Formula, Symmetry, Case, Theory, Full width at half maximum of the emission band at 300 K for electron capture at charge -1 [eV]
ordered Sr0.2Ca0.8O, "C2/m, No. 12", "V(Ca), site 4i at 0.4 0 0.6", r²SCAN with HSE06 band edges, 0.58